Within r²SCAN, Cu2AgZn6 (space group C2/m) is found to have an enthalpy of formation of -0.03 eV/atom.
Within r2SCAN+rVV10, CsRbPdS2 (space group Imm2) is found to have an enthalpy of formation of -1.07 eV/atom.
Nb6CrRu5 (space group Cmmm, #65) was studied in r²SCAN, where its enthalpy of formation equals -0.21 eV/atom.
Ag2Sn3Se6 (space group C2/m, #12) was studied in r²SCAN, where its enthalpy of formation equals -0.36 eV/atom.
Within r²SCAN, Sc6AsS4 (space group Cmcm) is found to have an enthalpy of formation of -1.83 eV/atom.
Nb3SI6Br (space group P3m1, #156) was studied in r2SCAN+rVV10, where its enthalpy of formation equals -0.82 eV/atom.
K2SrCdF6 (space group P21/c, #14) was studied in r²SCAN, where its enthalpy of formation equals -3.18 eV/atom.
Within r²SCAN, NaCu2PSe4 (space group I-42m, #121) is found to have an enthalpy of formation of -0.42 eV/atom.
K2NaNpBr6 (space group P21/c, #14) was studied in r2SCAN+rVV10, where its enthalpy of formation equals -1.93 eV/atom.
Within r²SCAN, CrPd2Pt (space group P4/mmm, #123) is found to have an enthalpy of formation of -0.23 eV/atom.
Within r2SCAN+U, LiBa4Pu3O12 (space group C2/m, #12) is found to have an enthalpy of formation of -3.10 eV/atom.
Rb2CdSnSe4 (space group I-42m, #121) was studied in r2SCAN+rVV10, where its enthalpy of formation equals -1.01 eV/atom.
Ti12Zn3Ga (space group P4/mmm, #123) was studied in r²SCAN, where its enthalpy of formation equals -0.17 eV/atom.
monoclinic promethium oxide was studied in r²SCAN, where its enthalpy of formation equals -3.66 eV/atom.
Within r2SCAN+rVV10, TlYSeS (space group P-6m2, #187) is found to have an enthalpy of formation of -1.67 eV/atom.
Rb2Pm2HfTe6 (space group C2/m, #12) was studied in r2SCAN+rVV10, where its enthalpy of formation equals -1.45 eV/atom.
Ba3PbSn2O9 (space group P-3m1, #164) was studied in r²SCAN, where its enthalpy of formation equals -2.27 eV/atom.
Within r²SCAN, ZrPd6Al (space group P4/mmm, #123) is found to have an enthalpy of formation of -0.76 eV/atom.
Within r2SCAN+U+rVV10, KCr2F12 (space group P-1, #2) is found to have an enthalpy of formation of -2.32 eV/atom.
Within r²SCAN, Ca2Ni3 (space group Cmce, #64) is found to have an enthalpy of formation of -0.11 eV/atom.
Within r²SCAN, Zr3RuRh2 (space group P4/mmm, #123) is found to have an enthalpy of formation of -0.77 eV/atom.
Y3Rh7P2 (space group Cmmm) was studied in r²SCAN, where its enthalpy of formation equals -1.03 eV/atom.
Within r2SCAN+rVV10, LaCrTe3 (space group Pnma) is found to have an enthalpy of formation of -1.18 eV/atom.
Within r²SCAN, Ca3NiGa2 (space group Pnma, #62) is found to have an enthalpy of formation of -0.39 eV/atom.